Computed values

r²SCAN gives trigonal Hf$_{15}$Bi$_{6}$CsN$_{12}$ (space group P$\bar{3}$1m, no. 162) a magnetic moment of 0.0 Bohr magnetons per atom.

r²SCAN gives triclinic Li$_{2}$IrO$_{3}$ (lithium iridate) (space group P$\bar{1}$, no. 2) a magnetic moment of 0.0 Bohr magnetons per atom.

r²SCAN+rVV10 gives orthorhombic VTi$_{4}$GaO$_{12}$ (space group Pmma, no. 51) a magnetic moment of 0.0 Bohr magnetons per atom.

r²SCAN gives tetragonal Hg$_{2}$Pd$_{2}$Ba (space group I4/mmm, no. 139) a magnetic moment of 0.0 Bohr magnetons per atom.

r²SCAN gives trigonal AlSc$_{2}$Rb$_{3}$F$_{12}$ (space group P3$_{1}$, no. 144) a magnetic moment of 0.0 Bohr magnetons per atom.

r²SCAN+rVV10 gives trigonal K$_{2}$SbOF$_{5}$ (space group P3$_{1}$, no. 144) a magnetic moment of 0.0 Bohr magnetons per atom.

vdW-DF-cx predicts that hexagonal Rh$_{2}$Rb$_{3}$I$_{9}$ (space group P6$_{3}$/mmc, no. 194) has a magnetic moment of 0.0 Bohr magnetons per atom.

r²SCAN+rVV10 gives tetragonal In$_{2}$Rh$_{2}$Cs (space group P4/nmm, no. 129) a magnetic moment of 0.0 Bohr magnetons per atom.

r²SCAN gives orthorhombic Al$_{4}$La$_{7}$Ge$_{6}$ (space group Cmmm, no. 65) a magnetic moment of 0.0 Bohr magnetons per atom.

r²SCAN+U predicts that Mg7Mo8O30(O2) (space group C2) has a magnetic moment of 0.0 Bohr magnetons per atom.

r²SCAN+rVV10 predicts that cubic WSnCu$_{6}$Se$_{8}$ (space group F$\bar{4}$3m, no. 216) has a magnetic moment of 0.0 Bohr magnetons per atom.

r²SCAN gives tetragonal Ni$_{2}$ScSi$_{3}$ (space group I4/mmm, no. 139) a magnetic moment of 0.0 Bohr magnetons per atom.

r²SCAN predicts that hexagonal NbTaN$_{2}$ (space group P$\bar{6}$, no. 174) has a magnetic moment of 0.0 Bohr magnetons per atom.

r²SCAN gives In5Nb12O32 (space group P2/m) a magnetic moment of 0.0 Bohr magnetons per atom.

r²SCAN gives LiCuZnTe2 (space group Cm) a magnetic moment of 0.0 Bohr magnetons per atom.

HSE predicts that monoclinic Ca$_{3}$SrN$_{2}$F$_{2}$ (space group P2/c, no. 13) has a magnetic moment of 0.0 Bohr magnetons per atom.

r²SCAN gives rhombohedral Al$_{4}$Co$_{3}$Mn (space group R$\bar{3}$m, no. 166) (remark: the magnetic order is undecided) a magnetic moment of 0.0 Bohr magnetons per atom.

r²SCAN gives cubic ZnNiP (space group F$\bar{4}$3m, no. 216) a magnetic moment of 0.0 Bohr magnetons per atom.

r²SCAN gives tetragonal ZrYNaSbBr (space group I4/mmm, no. 139) a magnetic moment of 0.0 Bohr magnetons per atom.

r²SCANh gives triclinic Ti$_{8}$AlLu$_{15}$O$_{40}$ (space group P1, no. 1) a magnetic moment of 0.0 Bohr magnetons per atom.

r²SCAN gives HfTa3N6 (space group P21/m) a magnetic moment of 0.0 Bohr magnetons per atom.

r²SCAN gives MgTe (space group F-43m) a magnetic moment of 0.0 Bohr magnetons per atom.

r²SCAN gives orthorhombic ZnBa$_{3}$O$_{4}$ (space group Pmc2$_{1}$, no. 26) a magnetic moment of 0.0 Bohr magnetons per atom.

r²SCAN predicts that rhombohedral MgNa$_{2}$B$_{4}$ (space group R$\bar{3}$m, no. 166) has a magnetic moment of 0.0 Bohr magnetons per atom.

r²SCANh predicts that monoclinic ReZn$_{16}$P$_{7}$N$_{24}$ (space group Cm, no. 8) has a magnetic moment of 0.0 Bohr magnetons per atom.

r²SCANh predicts that triclinic Bi$_{3}$Ge$_{5}$BPoO$_{18}$ (space group P1, no. 1) has a magnetic moment of 0.0 Bohr magnetons per atom.

r²SCAN gives trigonal Re$_{4}$Mo$_{2}$V$_{3}$N$_{8}$ (space group P31m, no. 157) a magnetic moment of 0.0 Bohr magnetons per atom.

HSE06+D3 gives orthorhombic CdLi$_{2}$GeS$_{4}$ (space group Pmn2$_{1}$, no. 31) a magnetic moment of 0.0 Bohr magnetons per atom.

r²SCAN+D4 gives Si2Te3I2 (space group P-4) a magnetic moment of 0.0 Bohr magnetons per atom.

r²SCAN predicts that tetragonal Ga$_{2}$Mn$_{2}$CaC (space group P4/mmm, no. 123) has a magnetic moment of 0.0 Bohr magnetons per atom.

r²SCAN gives orthorhombic Pd$_{15}$Se$_{2}$ (space group Cmmm, no. 65) (remark: the magnetic order is undecided) a magnetic moment of 0.1 Bohr magnetons per atom.

r²SCAN predicts that trigonal Sn$_{2}$Zr$_{7}$N$_{6}$ (space group P$\bar{3}$m1, no. 164) has a magnetic moment of 0.0 Bohr magnetons per atom.